DFT results

* SrFe$_{2}$Sb$_{2}$ [P$\bar{3}$m1], on the lattice of SrMn2Sb2: PET-OMat-S (machine-learned potential) (remark: doubtful: it relaxed to a cell whose proportions differ from the given one's by over 8%) lowest zone-center optical phonon frequency (negative if imaginary) 38.31 cm⁻¹
* Nb3Cu2 [I4/mmm]: r2SCAN lowest zone-center optical phonon frequency (negative if imaginary) 102.8 cm⁻¹
* Sr$_{2}$MgZn [P4mm]: PBEsol lowest zone-center optical phonon frequency (negative if imaginary) 57.30 cm⁻¹, e-ph resistivity at 300 K (I ∥ ab) 38.83 micro-ohm cm, ρ$_{c}$ (phonon-limited, 300 K) 37.88 micro-ohm cm, dimensionless electron–phonon coupling λ$_{el}$-ph 0.434, mean free path of electrons at 300 K 5.983 nm
* K$_{3}$RbBeSb$_{2}$ [R3m]: SevenNet-l3i5+D3(BJ) (machine-learned potential) lowest zone-center optical phonon frequency (negative if imaginary) 23.66 cm⁻¹
* CsGaS$_{2}$ [R$\bar{3}$m]: PBEsol lowest zone-center optical phonon frequency (negative if imaginary) 57.30 cm⁻¹, direction-averaged optical dielectric constant 6.729, n$_{∞}$ (orientational average) 2.594, birefringence Δn (n$_{e}$ − n$_{o}$) -0.143
* Sr2HfO4 [Pbam], -1.5% biaxial strain in the (001) plane: r2SCAN lowest zone-center optical phonon frequency (negative if imaginary) 59.44 cm⁻¹
* Al5AsSb4 [R3m], at 1.5 GPa: PET-MAD-S 1.6 (machine-learned potential) lowest zone-center optical phonon frequency (negative if imaginary) 37.41 cm⁻¹
* GaAl$_{3}$As$_{3}$Sb [Cm], -1% biaxial strain in the (100) plane: SevenNet-l3i5 (machine-learned potential) lowest zone-center optical phonon frequency (negative if imaginary) 59.85 cm⁻¹
* Li$_{3}$TaSe$_{2}$Te$_{2}$ [Cmm2], +0.75% uniaxial strain along [010]: r2SCAN lowest zone-center optical phonon frequency (negative if imaginary) 40.69 cm⁻¹, direction-averaged optical dielectric constant 3.636, n$_{∞}$ (orientational average) 1.907
* MgZnPoTe [Cc]: r2SCAN lowest zone-center optical phonon frequency (negative if imaginary) 45.21 cm⁻¹, direction-averaged optical dielectric constant 7.060, n$_{∞}$ (orientational average) 2.657
* Na$_{2}$ZrBr$_{6}$ [Fm$\bar{3}$m]: PET-OMat-S (machine-learned potential) lowest zone-center optical phonon frequency (negative if imaginary) -77.10 cm⁻¹
* InAl$_{3}$P$_{2}$As$_{2}$ [P$\bar{4}$m2], +1% uniaxial strain along [110]: PBEsol lowest zone-center optical phonon frequency (negative if imaginary) 56.51 cm⁻¹, lattice thermal conductivity at 300 K, averaged over x, y and z 16.22 W/(m·K), lattice thermal conductivity perpendicular to the c axis at 300 K 19.48 W/(m·K), κ$_{L}$ along the c axis at 300 K 9.718 W/(m·K), lattice thermal conductivity (κ$_{xx}$ + κ$_{yy}$ + κ$_{zz}$)/3 at 300 K with one isotope per element 16.24 W/(m·K)
* MgZrRu$_{4}$ [F$\bar{4}$3m], on the lattice of MgZrFe4: PBEsol lowest zone-center optical phonon frequency (negative if imaginary) 83.33 cm⁻¹
* V$_{4}$Rh$_{4}$Ga$_{2}$BiSb [I$\bar{4}$]: HSE06 lowest zone-center optical phonon frequency (negative if imaginary) 83.12 cm⁻¹
* Zn5S4Te [I-4]: Stillinger-Weber (force field) lowest zone-center optical phonon frequency (negative if imaginary) 112.9 cm⁻¹
* ScO$_{2}$ [C2/m], +3% uniaxial strain along [100]: r2SCAN lowest zone-center optical phonon frequency (negative if imaginary) 202.0 cm⁻¹